DFT results

* α-cristobalite SiO2(101) with single silanols (one OH per surface Si) at 4.9 per nm², reaction O-Fe(iPr-amd)* + HCOOH → O-Fe(O2CH)* + HiPr-amd (co-reactant's ligand exchange; following O-H* + Fe(iPr-amd)2 → O-Fe(iPr-amd)* + HiPr-amd; the grafted Fe is bonded to one O and one OH of the surface; iPr-amd = N,N'-diisopropylacetamidinato), 1.63 nm² surface cell: r2SCAN+rVV10 H-N distance at the transition state (a bond that the reaction forms) 1.64 Å, Fe-O distance at the transition state (a bond that the reaction forms) 2.97 Å, O-H distance at the transition state (a bond that the reaction breaks) 1.03 Å, Fe-N distance at the transition state (a bond that the reaction breaks, shorter of two) 2.06 Å, Fe-N distance at the transition state (a bond that the reaction breaks, longer of two) 2.13 Å, lower bound on the transition state's imaginary frequency 79 cm-1
* monoclinic HfO2(-111) ALD starting surface with 2.3 terminal hydroxyls and 2.3 bridging hydroxyls (OH) per nm², reaction O-H* + O-Zr(C5H5)(NMe2)2* → (O)2Zr(C5H5)(NMe2)* + HNMe2 (later ligand exchange; following O-H* + ZrCp(NMe2)3 → O-Zr(C5H5)(NMe2)2* + HNMe2; the grafted Zr is bonded to two O of the surface), 1.31 nm² surface cell: r2SCAN+rVV10 H-N distance at the transition state (a bond that the reaction forms) 1.37 Å, O-H distance at the transition state (a bond that the reaction breaks) 1.17 Å, Hf-N distance at the transition state (a bond that the reaction breaks) 3.60 Å, Zr-N distance at the transition state (a bond that the reaction breaks) 2.25 Å, lower bound on the transition state's imaginary frequency 698 cm-1
* Si0.5Ge0.5(100) with OH-terminated Si and H-terminated Ge on every dimer, on alternate sides of the row, reaction O-H* + SiH3(NiPr2) → O-SiH3* + HNiPr2 (first ligand exchange), 1.22 nm² surface cell: r2SCAN+rVV10 (remark: one random arrangement of the alloy) H-N distance at the transition state (a bond that the reaction forms) 1.09 Å, Si-O distance at the transition state (a bond that the reaction forms) 2.48 Å, O-H distance at the transition state (a bond that the reaction breaks) 1.49 Å, Si-N distance at the transition state (a bond that the reaction breaks) 1.85 Å, lower bound on the transition state's imaginary frequency 105 cm-1
* hydroxylated rutile SnO2(110) with 4.7 terminal OH and 4.7 bridging OH per nm², reaction O-H* + Sn(NEtMe)4 → O-Sn(NEtMe)3* + HNEtMe (first ligand exchange), 1.29 nm² surface cell: r2SCAN+rVV10 (remark: crowded by its periodic images; other bonds change too; sensitive to the slab's thickness) H-N distance at the transition state (a bond that the reaction forms) 1.45 Å, Sn-O distance at the transition state (a bond that the reaction forms) 3.39 Å, O-H distance at the transition state (a bond that the reaction breaks) 1.11 Å, Sn-N distance at the transition state (a bond that the reaction breaks) 2.12 Å, lower bound on the transition state's imaginary frequency 136 cm-1